| compound | symmetry | system | method | remark | result |
|---|---|---|---|---|---|
| amorphous indium gallium zinc oxide with an atomic ratio of In:Ga:Zn = 1:3:6 | - | O atom (neighbours Zn at 1.90 Å (which has 3 O), Zn at 1.97 Å (4 O), Zn at 2.02 Å (4 O), Zn at 2.05 Å (4 O); 2.74 Å from the defect) at an O vacancy (charge +2; the missing O was bonded to 1 Ga and 3 Zn; nearest metals Zn at 2.3 Å, Zn at 2.5 Å, Zn at 2.6 Å, Ga at 2.8 Å and Zn at 3.2 Å), 1 eV broadening, energy scale calibrated to ZnO's measured peak | r²SCAN with half a core hole | not checked against measurements; a learned potential made the glass; includes a lasting rearrangement of the glass | O K-edge absorption cross section at the 1st of 2 peaks 0.96 Mb; σ_abs at O K-edge peak 2 of 2 1.21 Mb |
| amorphous indium gallium zinc oxide with an atomic ratio of In:Ga:Zn = 2:1:3 | - | O atom (of a hydroxyl; neighbours Zn at 1.93 Å (which has 4 O), Zn at 2.08 Å (5 O), Zn at 2.14 Å (5 O); H at 0.976 Å; 0.98 Å from the defect) at interstitial H (charge -1; as a hydroxyl; nearest metals Zn at 2.3 Å, Zn at 2.4 Å, Zn at 2.5 Å, Zn at 2.6 Å and In at 2.8 Å) | r²SCAN ΔSCF | a learned potential made the glass; metals trap two of the electrons, and in HSE06 such forms are almost never as stable as charge +1; includes a lasting rearrangement of the glass; without the cell's charged background, about 0.2 eV higher per unit of positive charge | O 1s chemical shift in binding energy, referenced to the average of all O sites in the defect-free film 1.17 eV |
| bare α-Al2O3(0001) | - | reaction SiH4 → SiH3* + H* (dissociative adsorption), 1.37 nm² cell | HSE06-D3(BJ)//r²SCAN+rVV10 | not checked against measurements; other bonds change too | energy change on forming the product from the separated reactants -2.23 eV |
| GaP | - | Ir atom occupying a Ga lattice site, in its lowest form at each charge | r2SCAN | the spin is unsure; not checked against measurements | (0/+) level relative to the valence band maximum 0.53 eV; rate of change with pressure of E_T − E_V for the (+1/0) level -13 meV/GPa; shift per unit pressure of the (+1/0) trap depth measured from the conduction band edge, E_C − E_T -6 meV/GPa |
| InP | - | In-site vacancy neighboring interstitial H, charge -1, spin 1/2, about Cs symmetry, nucleus: In with 4 P at 2.54 to 2.57 Å, 2.56 Å from the atom with the most spin, mean of 2 alike | HSE06 | the isotropic part lacks core polarization | ¹¹⁵In HFC tensor principal value closest to zero -95.0 MHz; indium-115 hyperfine tensor eigenvalue with the second-largest absolute value -99.9 MHz; principal ¹¹⁵In hyperfine coupling constant of largest magnitude -105 MHz |
| amorphous In-Ga-Zn oxide (In:Ga:Zn = 2:1:2) | - | Ga atom (bonded to 5 O; 3.34 Å from the defect) at interstitial H (charge -1; as H on metal; nearest metals Zn at 1.6 Å, Ga at 1.8 Å, In at 2.8 Å, In at 3.1 Å and In at 3.3 Å) | HSE06 on r²SCAN geometries | such values missed their lab check; a learned potential made the glass; usually not the lowest form at this charge | C_Q(⁷¹Ga) -17.1 MHz |
| V_Si near the SiO2/4H-SiC(1-100) interface | - | 2.8 Å into the 4H-SiC from interface 1, at a site bonded to 4 C | HSE06 | one site in one model; the defect moves or rebonds away from this site | total spin magnetisation in charge state +1 1 μ_B; d(C–C), shortest across the vacancy in the +1 charge state 1.57 angstrom; peak single-atom spin from Hirshfeld population analysis, on C, in the +1 charge state 0.49 μ_B |
| BP (F-43m) at 6.25% Se occupancy of the P site (2.7×10²¹ Se atoms per cm³) | - | periodic array of neutral dopants, at the undoped r2SCAN lattice, no spin-orbit coupling | LAK on r²SCAN geometries | not checked against measurements | ratio of doped to pristine band group velocity at the Fermi level, with supercell folding corrected for 0.98; fraction of spectral weight remaining in the unfolded band at the Fermi surface (FS) 91 %; Se character of the band at the Fermi surface 7.1 %; projected weight of the undoped band on the atom to be replaced, at the Fermi surface 4.0 % |
| unsupported 8-cation-layer (011) slab cleaved from ferroelectric o-ZrO2 (Pca21) | - | polar axis c, with 4 H2O taken up on each face per 38 Å² cell | one-shot HSE06 on r²SCAN+rVV10 orbitals and geometries | the same calculation in r2SCAN+rVV10 missed its lab check; includes the effect of the field from its faces' net charge; the bare film is only metastable | reaction energy per H2O taken up by the bare film (negative if exothermic) -1.049 eV |
| reaction SiH2I2* → SiH2I* + I* on Si-terminated IrSi(011) (axes b < a < c) precovered with 4.4 PF3 per nm² | - | 1.57 nm² cell | RPBE//rev-vdW-DF2 | the reactant is unbound in this method, so this means little | E_a from the adsorbed reactant 2.59 eV |
| bare AlN(10-10) | - | ordered monolayer of the phosphonic acid C11H25O3P (R-PO(OH)2 → RPO3H* + H*, R = undecyl, H* on a surface anion), 4.32 molecules per nm², 2 per cell | rev-vdW-DF2 | protons moved, so the layer isn't quite the equation's product; the molecules pull a cation off the surface, and may etch it | number of gauche defects in the tails 0 per cell; average number of bonds formed with the substrate 3 per molecule; mean molecule–substrate oxygen–aluminum bond distance 1.84 angstrom |
| cyclo[CH2CH2CH2CHCH] adsorbed on the mixed Al/Cu termination of η2-CuAl(001), axes labelled b < c < a | - | - | r²SCAN+rVV10//rev-vdW-DF2 | the same calculation in rev-vdW-DF2 missed its lab check on binding energies | G_ads (harmonic), 10 Pa, 200 °C 0.05 eV; G_ads (harmonic), 10 Pa, 300 °C 0.32 eV; G_ads (harmonic), 10 Pa, 400 °C 0.59 eV |
| InAlP2 | P-4m2 | Pb on Al's site | DD-RSH-CAM | this method missed its lab check | most positive stable charge 1 e; q_min (lowest stable charge state) -1 e |
| 4H polytype of SiC (P6₃mc) in which sulfur occupies 1.56% of the carbon sites (7.6×10²⁰ dopants per cm³) | - | periodic array of neutral dopants, site beside 4 Si (hexagonal), at the undoped r2SCAN lattice, site symmetry m, no spin-orbit coupling | LAK on r²SCAN geometries | not checked against measurements; another form is close in energy, and other methods may prefer it; other states lie between the host-like edges | calculated dopant-induced band-gap change ΔE_g between host-derived band edges -0.025 eV |
| vapor-phase conversion of SnHCl and SiH4 into SnH2 and SiH3Cl by exchange of ligands | - | - | transition-state theory with Eckart tunneling on ωB97M-V//ωB97X-D3(BJ) | not checked against measurements | log10 of the per-collision reaction probability at 100 °C in the high-pressure limit -13.8; log10 of the per-collision reaction probability at 200 °C in the high-pressure limit -11.7; log10 of the per-collision reaction probability at 300 °C in the high-pressure limit -10.2; log10 of the per-collision reaction probability at 400 °C in the high-pressure limit -9.2 |
| C | Fd-3m | Cl on C's site, net spin 3 μB at charge 0 and 2 μB at charge -1 | HISS | the spin is unsure; such values missed their lab check | full width at half maximum of the emission band at 0 K for electron capture at charge 0 0.40 eV; emission bandwidth at 0 K for hole capture by a center of charge -1 0.38 eV |
| MoOCl4 adsorbate on Si(111) with a complete Si–H termination layer | - | coverage 0.87 per nm², intact | r²SCAN+rVV10 | the gap nearly closes, so it's sensitive to the cell and method | E_def,surf 0.02 eV; ΔE_def of the adsorbate 0.02 eV; interaction energy of the deformed adsorbate and surface -0.65 eV; change in nonlocal dispersion energy on adsorption -0.32 eV; zero-point energy change upon adsorption (ΔZPE) 0.00 eV; harmonic wavenumber of the highest-frequency adsorbate mode 1058 cm^-1 |
| CdTe | - | In atom occupying a Cd lattice site neighboring a Te-site vacancy, charge -1, atom: Te with 3 Cd at 2.80 to 2.83 Å and 1 In at 3.10 Å, 3.1 Å from the defect | r2SCAN | the vacancy's electrons may be shared out unevenly | ground-state Bader charge of Te -0.63 e; Bader charge difference Δq of Te (defective minus pristine crystal) -0.03 e |
| amorphous SiO2 with 4.1 OH per nm² | - | band of the Si-O stretch of OH bonded to Si (mixed with the bend of OH bonded to Si; motion of the slab's own bonds; the 2nd highest in wavenumber of 3 such; one mode per cell) at the reacting site after the step O-H* + SiMe3Cl → O-SiMe3* + HCl, 1.5 nm² cell | rev-vdW-DF2 | such values missed their lab check in r2SCAN+rVV10; one small patch, and a learned potential made the glass; the product may have lower forms | harmonic wavenumber 968 cm^-1 |
| YAl3N4 | Cm | Mn atom occupying an Al lattice site, an ordered alloy, on the 2a site with 4 N neighbours at a mean 1.95 Å | DD-RSH-CAM | - | distance between Mn and its nearest neighbor N in the -1 charge state 2.09 angstrom; displacement of Mn from the lattice site in charge state -1 0.05 angstrom |
| hexagonal La2O3 | P-3m1 | N on O's site next to Sr on La's site, charge +3, at a 4-fold site of O, C1 but nearly Cs symmetry, local vibrational mode: the 2nd highest of 3, an asymmetric O-N-O stretch | PBEsol at r²SCAN's lattice | its lab check passed, but had no case like this | harmonic wavenumber 911 cm^-1 |
| amorphous In-Ga-O with In:Ga = 3:1 | - | O atom (bonded to 2 In and 2 Ga; 3.99 Å from the defect) at interstitial H (charge +1; as a hydroxyl; nearest metals Ga at 2.2 Å, In at 2.6 Å, In at 3.0 Å, Ga at 3.1 Å and In at 3.2 Å) | r2SCAN | such values missed their lab check; a learned potential made the glass | ¹⁷O C_Q 2.68 MHz; quadrupole asymmetry parameter η 0.58 |
| RhSi | P213 | free-standing [111] NW (diameter 1.3 nm), 84 atoms per repeat, as Rh42Si42 | RPBE on rescaled r²SCAN geometries | partly reconstructed from the ideal cut | density of states at the Fermi level 0.453 states/(eV atom) |
| amorphous Ga-Zn-O with Ga:Zn = 1:2 | - | Ga atom (bonded to 4 O; 3.97 Å from the defect) at an O vacancy (charge 0; the missing O was bonded to 1 Ga and 2 Zn; nearest metals Zn at 1.3 Å, Ga at 1.6 Å, Zn at 2.2 Å, Zn at 3.4 Å and Ga at 3.4 Å) | r2SCAN | not checked against measurements; a learned potential made the glass; with the core hole its sign may differ | initial-state Ga 1s core-level shift (CLS) from the mean Ga binding energy in the defect-free film 0.18 eV; Ga 1s binding energy shift in the initial-state approximation, relative to the same atom without the defect -0.05 eV |
| β-Si3N4(0001) surface with 6.0 Cl atoms and 6.0 NH groups per nm² | - | etch step (*N)2(*NH)SiCl + HF(g) + HF(g) → (*N)2SiClF + *NH2 + HF(g) (HF breaking the Si-N back bond (to *NH), with a second HF as the proton's relay), 1.50 nm² cell | r²SCAN+rVV10 | the path runs on past a lower adduct | ZPE contribution to the overall reaction energy (reactants and products both separated) 0.14 eV |
| amorphous Ti45Si30O25 | - | melt-quenched | PBEsol | a learned potential made the glass | O-to-closest-O separation (typ.) 2.55 angstrom; typical interatomic distance from oxygen to the closest silicon 3.07 angstrom; typical interatomic distance from oxygen to the closest titanium 1.94 angstrom; Si-to-closest-Si separation (typ.) 2.42 angstrom; typical interatomic distance from silicon to the closest titanium 2.54 angstrom; Ti-to-closest-Ti separation (typ.) 2.87 angstrom |
| reconstructed m-HfO2(001) (initially bare) with 0.9 per nm² of O→2 Br substitutions | - | recoil ejection of Br from the surface, kick along the outward normal to the Br atom, which has 1 Br-Hf bond to the surface and is outermost, 1.06 nm² cell at 0 K, one trajectory after a recoil of 6.005 eV | r²SCAN molecular dynamics | the fragment may still share charge with the slab where its flight was stopped | restoring force F acting on the recoiling Br atom at 138.26 fs 0.42 eV/Å |
| amorphous Si2N2O with 1.7 NH2, 3.4 OH and 3.4 NH per nm² | - | etch step (*NH)(*O)SiF2 + H2O(g) → (*NH)SiF2(OH) + *OH (H2O breaking the Si-O back bond; once the site has reacted with 1 HF), at the Si that starts bonded to F at 1.58, F at 1.60, O at 1.62 and N at 1.68 Å, whose 1.62 Å bond breaks, 1.18 nm² cell | transition-state theory on RPBE//r²SCAN+rVV10 | r2SCAN+rVV10 missed its lab check on barriers; a higher saddle may lie on the way; its edge-sharing tetrahedra may be unusually reactive; one patch of a glass that a learned potential made; one site of one small amorphous model; the surface is metastable, as it has a lower form | log10 of the rate constant in s⁻¹ for reaction from the adsorbed state at 25 °C -19.7; log10 of the rate constant in s⁻¹ for reaction from the adsorbed state at 250 °C -6.1 |
| hexagonal BN | - | Be atom occupying a B lattice site neighboring a Si atom occupying a B lattice site, at the measured lattice, charge +1, spin 1/2, about C1 symmetry, nucleus: N with 3 B at 1.44 to 1.48 Å, 2.51 Å from the atom with the most spin | HSE06 | - | ¹⁴N HFC principal value A_ii (lowest in magnitude) -0.60 MHz; ¹⁴N principal hyperfine coupling constant (middle by magnitude) -1.07 MHz; largest-magnitude principal value of the ¹⁴N hyperfine tensor 8.39 MHz; core spin-polarisation contribution to the ¹⁴N Fermi contact term -3.17 MHz |
| wurtzite AlN co-doped with In (4.17% of cation sites) and La (4.17% of cation sites) | - | stress-free, one quasi-random Al44In2La2N48 cell, lowest unconstrained path found for polarization reversal in 48 formula units | r2SCAN | not checked against measurements | ferroelectric switching barrier 75.9 meV per formula unit |
| the gas-phase dissociative ionization e⁻ + MgCp(NCO) → Mg(NCO)⁺ + Cp + 2 e⁻ | - | - | CCSD(T)//ωB97X-D3(BJ) | not checked against measurements | thermochemical threshold E_th(0 K) 11.46 eV |
| amorphous indium gallium zinc oxide with an atomic ratio of In:Ga:Zn = 2:3:1 | - | Zn atom (bonded to 5 O; 3.33 Å from the defect) at an O vacancy holding one H (charge -1; as H on metal; the missing O was bonded to 1 In, 2 Ga and 1 Zn; nearest metals In at 1.6 Å, Ga at 2.0 Å, Ga at 2.1 Å, Zn at 2.7 Å and Ga at 3.5 Å) | r2SCAN | not checked against measurements; a learned potential made the glass; it may ionize in a larger cell; metals trap two of the electrons, and in HSE06 such forms are almost never as stable as charge +1; without the cell's charged background, about 0.2 eV higher per unit of positive charge; with the core hole its sign may differ | initial-state Zn 1s core-level shift (CLS) from the mean Zn binding energy in the defect-free film -0.52 eV; Zn 1s binding energy shift in the initial-state approximation, relative to the same atom without the defect 0.00 eV |